Computed values

tetragonal cobalt monoboride (CoB) in #141
functional: MACE-MPA-0 (machine-learned potential)
formation energy: -0.3 eV per atom

orthorhombic La₂AlSi₂ in #71, constrained to the La₂InSi₂ lattice
functional: MS0
density of states within about 0.2 eV of the Fermi level: 0.648 states/eV per atom